Simulation summary

HSE06 on r2SCAN geometries predicts that a Zn atom (bonded to 4 O; to 5 O without the defect; 3.81 Å from the defect) at an O vacancy (charge 0; the missing O was bonded to 2 In and 1 Ga; nearest metals In at 1.5 Å, In at 2.0 Å, Ga at 2.9 Å, Ga at 3.2 Å and In at 3.2 Å) in reduced-density amorphous InGaZnO₄ (ρ = 5.53 g cm⁻³) (remark: such values missed their lab check; a learned potential made the glass) has a quadrupole coupling C_Q of ⁶⁷Zn of -22.8 MHz.